Simulation summary

## PbCaTi2O6 [I-42m]
DFT-LDA results
remark: doubtful
hole effective mass m$_{h}$* harmonically averaged over directions: 0.959 m0

## Al$_{3}$GaIn$_{2}$P$_{6}$ [P-4m2, tetragonal], -2% (110) biaxial strain
GGA-PBE results
hole effective mass m$_{h}$* harmonically averaged over directions: 0.270 m0

## rock salt AgCl [Fm-3m, cubic], under biaxial strain of +2.4% in the (111) plane, other dimensions fixed
PBE+D3(BJ) results
remark: doubtful
hole effective mass m$_{h}$* harmonically averaged over directions: 0.730 m0

## PtSn$_{3}$S$_{7}$Se [R3m, rhombohedral], uniaxial [0001] strain of +1%, laterally clamped
PW91 results
hole effective mass m$_{h}$* harmonically averaged over directions: 0.965 m0